Computed values

hexagonal boron nitride, (N_B–Mg_B) defect complex, at the measured lattice, charge 0, spin 1/2, about C1 symmetry, nucleus: N with 1 N at 1.31 Å, 1 B at 1.44 Å and 1 Mg at 1.94 Å, 1.31 Å from the atom with the most spin
functional: hybrid DFT (HSE06)
isotropic ¹⁴N hfcc: 6.48 MHz
¹⁴N dipolar HFCC A_dip (A∥ = A_iso + 2A_dip): 11.3 MHz
∫(ρ↑ − ρ↓) dV over the atom's Voronoi cell: 0.207 electrons
s-orbital spin population in the atom's PAW sphere: 0.004 electrons
atomic p spin population ρ_p (PAW sphere): 0.123 electrons

wurtzite gallium nitride (P6₃mc, no. 186), (Li_Ga–Fe_Ga) defect complex, charge +1, spin 3, about Cs symmetry, nucleus: N with 3 Ga at 1.95 to 1.96 Å and 1 Li at 2.20 Å, 3.85 Å from the atom with the most spin, mean of 2 alike
functional: DD-PBE0 on HSE06 geometries
remark: may be spin-contaminated
isotropic ¹⁴N hfcc: 3.62 MHz
¹⁴N dipolar HFCC A_dip (A∥ = A_iso + 2A_dip): 5.59 MHz
C_Q(¹⁴N): 4.02 MHz
∫(ρ↑ − ρ↓) dV over the atom's Voronoi cell: 0.717 electrons

wurtzite AlN (P63mc), Y on Al's site next to a vacancy of Al, charge -2, spin 1/2, about Cs symmetry, nucleus: N with 3 Al at 1.86 Å, with the most spin
functional: hybrid DFT (HSE06)
isotropic ¹⁴N hfcc: 25.6 MHz
¹⁴N dipolar HFCC A_dip (A∥ = A_iso + 2A_dip): 36.6 MHz
C_Q(¹⁴N): 5.14 MHz
η_Q: 0.06
∫(ρ↑ − ρ↓) dV over the atom's Voronoi cell: 0.786 electrons
s-orbital spin population in the atom's PAW sphere: 0.019 electrons